Simulation summary

Si3C [P3m1], (11-20) face, film 5.1 angstroms in thickness by PBE → surface energy 0.90 J m-2
MgZn3O4 [Imm2], (100) surface, 6.9 Å film by PBEsol → surface energy 1.18 J m-2
CoNi2Si6 [Immm], (100) face, film 3.8 angstroms in thickness by r2SCAN (remark: doubtful: it includes the strain energy of another functional's geometry) → surface energy 1.58 J m-2
niobium phosphide [I41md], (110) face, film 8.2 angstroms in thickness by PBE → surface energy 2.15 J m-2
ScAlN2 [R-3m], (11-20) face, film 6.1 angstroms in thickness by PET-OMat-S (machine-learned potential) → surface energy 2.30 J m-2
alpha-quartz germanium dioxide [P3121], (0001) face, film 11.5 angstroms in thickness by r2SCAN (remark: doubtful: it includes the strain energy of another functional's geometry) → surface energy 0.54 J m-2
Ge2SiC [P3m1], (11-20) face, film 8.8 angstroms in thickness by PET-OMat-S (machine-learned potential) → surface energy 0.61 J m-2
cuprite cuprous oxide, (111) face, film 9.8 angstroms in thickness by LDA+U (remark: doubtful: it includes the strain energy of another functional's geometry) → surface energy 1.17 J m-2
lithium gallate [P4/mmm], (110) face, film 4.2 angstroms in thickness by r2SCAN (remark: doubtful: it includes the strain energy of another functional's geometry) → surface energy 0.59 J m-2
GeSiO4 [Cmmm], (010) face, film 6.1 angstroms in thickness by PBEsol → surface energy 0.89 J m-2
InAlNSb [P3m1], (11-20) face, film 3.9 angstroms in thickness by CHGNet 0.3.0 (machine-learned potential) → surface energy 0.26 J m-2
NbNiSi [P42/mmc], (101) face, film 6.6 angstroms in thickness by AM05 (remark: doubtful: it includes the strain energy of another functional's geometry) → surface energy 1.86 J m-2